Calculated properties

Crystal & Symmetry & System & Functional & Remark & Result \\
\hline
orthorhombic Co$_3$Mo$_2$Rh$_3$ & Amm2, #38 & - & PBEsol+DMFT & - & largest lasting magnetic moment of any d shell in the paramagnetic regime 0.341 μB; instantaneous d-shell moment (maximum over sites) 1.785 μB; ratio of the quasiparticle effective mass to the band mass 1.486 \\
Ba3CoNb2O9 & P-3m1 & - & PBEsol+DMFT & - & largest lasting magnetic moment of any d shell in the paramagnetic regime 2.850 μB; instantaneous d-shell moment (maximum over sites) 2.883 μB \\
monoclinic Fe$_2$Se$_4$Zn & C2/m, #12 & - & PBEsol+DMFT & - & largest lasting magnetic moment of any d shell in the paramagnetic regime 0.930 μB; instantaneous d-shell moment (maximum over sites) 1.913 μB; ratio of the quasiparticle effective mass to the band mass 1.977 \\
hexagonal PtRu$_9$ & P-6m2, #187 & - & PBEsol+DMFT & - & largest lasting magnetic moment of any d shell in the paramagnetic regime 0.112 μB; instantaneous d-shell moment (maximum over sites) 1.591 μB; ratio of the quasiparticle effective mass to the band mass 1.162 \\
trigonal Au$_3$PdSn$_6$ & P3m1, #156 & - & PBEsol+DMFT & - & largest lasting magnetic moment of any d shell in the paramagnetic regime 0.011 μB; instantaneous d-shell moment (maximum over sites) 0.703 μB; ratio of the quasiparticle effective mass to the band mass 1.002 \\
PtRh3Al & Imm2 & - & PBEsol+DMFT & - & largest lasting magnetic moment of any d shell in the paramagnetic regime 0.156 μB; instantaneous d-shell moment (maximum over sites) 1.298 μB; ratio of the quasiparticle effective mass to the band mass 1.190 \\
orthorhombic MnB$_4$ (manganese tetraboride) & Immm, #71 & under biaxial strain of -1.2% in the (100) plane & PBEsol+DMFT & - & largest lasting magnetic moment of any d shell in the paramagnetic regime 0.448 μB; instantaneous d-shell moment (maximum over sites) 1.787 μB; ratio of the quasiparticle effective mass to the band mass 2.014 \\
orthorhombic Cu$_2$Fe & Fmmm, #69 & +1.5% biaxial (001) strain at constant perpendicular cell length & PBEsol+DMFT & not the ground state & largest lasting magnetic moment of any d shell in the paramagnetic regime 2.161 μB; instantaneous d-shell moment (maximum over sites) 2.513 μB \\
tetragonal CuFe$_2$Nb$_3$ & P4/mmm, #123 & in the unit cell of Hf$_3$Fe$_2$Cu & PBEsol+DMFT & - & largest lasting magnetic moment of any d shell in the paramagnetic regime 1.100 μB; instantaneous d-shell moment (maximum over sites) 2.000 μB; ratio of the quasiparticle effective mass to the band mass 2.307 \\
cubic Cl$_6$NbRb$_2$ & Fm-3m, #225 & - & PBEsol+DMFT & - & largest lasting magnetic moment of any d shell in the paramagnetic regime 0.909 μB; instantaneous d-shell moment (maximum over sites) 1.593 μB \\
tetragonal CrPt$_6$V & P4/mmm, #123 & under biaxial strain of -1.5% in the (001) plane & PBEsol+DMFT & - & largest lasting magnetic moment of any d shell in the paramagnetic regime 3.849 μB; instantaneous d-shell moment (maximum over sites) 4.016 μB \\
tetragonal Co$_2$FeGe & P4/mmm, #123 & under biaxial strain of +0.8% in the (001) plane & PBEsol+DMFT & - & largest lasting magnetic moment of any d shell in the paramagnetic regime 2.467 μB; instantaneous d-shell moment (maximum over sites) 2.686 μB \\
FeSi-type manganese silicide & - & - & PBEsol+DMFT & - & largest lasting magnetic moment of any d shell in the paramagnetic regime 0.793 μB; instantaneous d-shell moment (maximum over sites) 2.033 μB; ratio of the quasiparticle effective mass to the band mass 1.982 \\
ZrMnIr & Imma & -0.75% biaxial strain in the (001) plane & PBEsol+DMFT & - & largest lasting magnetic moment of any d shell in the paramagnetic regime 1.737 μB; instantaneous d-shell moment (maximum over sites) 2.582 μB; ratio of the quasiparticle effective mass to the band mass 2.733 \\
cubic CoIn$_4$ & Im-3m, #229 & - & PBEsol+DMFT & - & largest lasting magnetic moment of any d shell in the paramagnetic regime 0.368 μB; instantaneous d-shell moment (maximum over sites) 1.418 μB; ratio of the quasiparticle effective mass to the band mass 1.339 \\
Ir3Co4 & R3m & -2% uniaxial strain along [1-100] & PBEsol+DMFT & - & largest lasting magnetic moment of any d shell in the paramagnetic regime 0.886 μB; instantaneous d-shell moment (maximum over sites) 1.657 μB; ratio of the quasiparticle effective mass to the band mass 1.950 \\
hexagonal AlCoNb & P6$_3$/mmc, #194 & - & PBEsol+DMFT & - & largest lasting magnetic moment of any d shell in the paramagnetic regime 0.146 μB; instantaneous d-shell moment (maximum over sites) 1.727 μB; ratio of the quasiparticle effective mass to the band mass 1.273 \\
Ni3In2Te2 & C2/m & on the lattice of Ni3Bi2Te2 & PBEsol+DMFT & - & largest lasting magnetic moment of any d shell in the paramagnetic regime 0.090 μB; instantaneous d-shell moment (maximum over sites) 0.978 μB; ratio of the quasiparticle effective mass to the band mass 1.285 \\
trigonal HfPb$_3$S$_{10}$V & P3m1, #156 & in the unit cell of HfVSn$_3$S$_{10}$ & PBEsol+DMFT & - & largest lasting magnetic moment of any d shell in the paramagnetic regime 1.349 μB; instantaneous d-shell moment (maximum over sites) 2.118 μB; ratio of the quasiparticle effective mass to the band mass 2.131 \\
hexagonal O$_2$Sc$_3$Ti & P6$_3$/mmc, #194 & under 6 GPa pressure & PBEsol+DMFT & - & largest lasting magnetic moment of any d shell in the paramagnetic regime 0.136 μB; instantaneous d-shell moment (maximum over sites) 1.621 μB; ratio of the quasiparticle effective mass to the band mass 1.071 \\
Ti2Ru3Ni2Al3 & P4mm & - & PBEsol+DMFT & - & largest lasting magnetic moment of any d shell in the paramagnetic regime 0.071 μB; instantaneous d-shell moment (maximum over sites) 1.575 μB; ratio of the quasiparticle effective mass to the band mass 1.154 \\
ZrTiPd2 & P4/mmm & -1.5% biaxial strain in the (001) plane & PBEsol+DMFT & - & largest lasting magnetic moment of any d shell in the paramagnetic regime 0.239 μB; instantaneous d-shell moment (maximum over sites) 1.638 μB; ratio of the quasiparticle effective mass to the band mass 1.136 \\
monoclinic FeMn$_5$Pt$_6$ & C2/m, #12 & - & PBEsol+DMFT & not the ground state & largest lasting magnetic moment of any d shell in the paramagnetic regime 3.791 μB; instantaneous d-shell moment (maximum over sites) 3.912 μB \\
tetragonal Al$_3$NiRu$_4$ & P4/mmm, #123 & - & PBEsol+DMFT & - & largest lasting magnetic moment of any d shell in the paramagnetic regime 0.120 μB; instantaneous d-shell moment (maximum over sites) 1.448 μB; ratio of the quasiparticle effective mass to the band mass 1.249 \\